compound & case & method & remark & Hf 4f7/2 binding energy (referenced to the vacuum level of the adsorbate-free surface, calibrated to one measured line) [eV] \\
\hline
clean (001) face of HfO$_{2}$ in the monoclinic phase & surface Hf atom (bonded to 6 O, and to Cl of the adsorbate; 1.0 Å below the adsorbate-free surface's top heavy atom) beside reacted TaCl5 (split into Cl4Ta (on Hf and O) and Cl (on Hf)), surface coverage 0.95 nm⁻² & HSE06 ΔSCF on r2SCAN+rVV10 geometries & its lab check passed, but had no case like this; the surface is metastable, as it has a lower form; its calibration, in a metal, may not carry over; other products may be lower; less sure for a transition metal in a compound & 22.45 \\